{"formula": "Cl-terminated (-111) surface of monoclinic HfO2 with 9.2 Cl atoms per nm²", "case": "top Hf atom (originally bonded to 4 O and 3 Cl) carrying 4 tfac (the surface has 4 Cl fewer; tfac = trifluoroacetylacetonate), A = 1.31 nm² per surface cell", "xc": "r2SCAN+rVV10", "remark": "crowded by its periodic images; includes the strain of a crowded layer", "net Bader charge on the Hf atom [e]": 2.81, "total ligand charge from Bader analysis [e]": -2.84, "displacement of the Hf atom toward the vacuum [Å]": 5.82, "no. of Hf-surface bonds left": 0}
{"formula": "fluorinated monoclinic HfO2(-111), with 18.3 F per nm²", "case": "top Hf atom (originally bonded to 6 F; already out on the surface, 6.3 Å from its lattice site) carrying 1 hfac (the surface has 1 F fewer), in a rebuilt form of the surface, 1.31 nm² cell", "xc": "r2SCAN+rVV10", "remark": "the surface has many rebuilt forms, and lower ones may exist; the surface is metastable, as it has a lower form", "net Bader charge on the Hf atom [e]": 2.85, "total ligand charge from Bader analysis [e]": -0.61, "displacement of the Hf atom toward the vacuum [Å]": -0.63, "bond length from the Hf atom to its nearest bonded surface atom [Å]": 2.07, "no. of Hf-surface bonds left": 4}
{"formula": "(-111)-oriented HfF4 surface", "case": "top Hf atom (originally bonded to 6 F) carrying 3 CH3 (the surface has 3 F fewer), A = 1.78 nm² per surface cell", "xc": "r2SCAN+rVV10", "net Bader charge on the Hf atom [e]": 2.44, "total ligand charge from Bader analysis [e]": -1.58, "displacement of the Hf atom toward the vacuum [Å]": 0.25, "bond length from the Hf atom to its nearest bonded surface atom [Å]": 2.21, "no. of Hf-surface bonds left": 4}